Compound & Space group & System & Functional & avg. transverse strain ε$_T$ [%] \\
\hline
Al3NPAs & P3m1 & +2% uniaxial strain along [1-100] & r2SCAN & -0.627 \\
2H-germanium & - & uniaxial strain ε = +2% along [1$\bar{1}$00] & r2SCAN & -0.314 \\
2H-SiC & P63mc & -1.6% uniaxial strain along [1-100] & r2SCAN & 0.217 \\
Pb$_2$CdSnSe$_4$ & No. 160 & uniaxial strain ε = -1.6% along [0001] & HSE06 & 0.535 \\